When the (122) surface plane of GaCo₄Fe₇ [P1̄] is calculated with r²SCAN, the work function Φ is 4.83 eV.
When the (021) surface plane of Y₃Si [Pnma] is calculated with r²SCAN, the work function Φ is 3.13 eV.
When the (210) surface plane of WHfSi [Pnma] is calculated with r²SCAN, the work function Φ is 4.49 eV.
When the (54̄1̄3) surface plane of GaV₈ [R3̄] is calculated with r²SCAN, the work function Φ is 3.98 eV.
We ran r²SCAN on the (112) surface of Co2B [I4/mcm] and found that its work function Φ is 4.46 eV.
We ran r2SCAN+rVV10 on the (101̄1) surface plane of AuSrP [P6₃/mmc] and found that its work function Φ is 2.49 eV.
When the (223) surface of HfNb6Mo2 [C2/m] is calculated with r²SCAN, the work function Φ is 3.78 eV.
When the (112̄6) surface plane of CoFe₆ [R3̄m] is calculated with r²SCAN, the work function Φ is 3.92 eV.
We ran r²SCAN on the (101) surface plane of GaSc₂As [Cmcm] and found that its work function Φ is 4.00 eV.
When the (102) surface plane of Ti₃CO₂ [Fddd] is calculated with r²SCAN, the work function Φ is 2.96 eV.
When the (100) surface plane of HgIrGd₂ [Fm3̄m] is calculated with r2SCAN+rVV10, the work function Φ is 3.10 eV.
When the (213̄0) surface plane of GaRuCo [P6₃/mmc] is calculated with r²SCAN, the work function Φ is 4.67 eV.
We ran r²SCAN on the (231) surface plane of NiFe₄ [I4/m] and found that its work function Φ is 4.29 eV.
We ran r²SCAN on the (100) surface plane of Pd₃Ni₇ [C2/m] and found that its work function Φ is 4.39 eV.
When the (0001) surface of Ta2Cr2C3 [R-3m] is calculated with r²SCAN, the work function Φ is 4.08 eV.
When the (213̄0) surface plane of NiMn₃Nb₂ [P6₃/mmc] is calculated with r²SCAN, the work function Φ is 3.97 eV.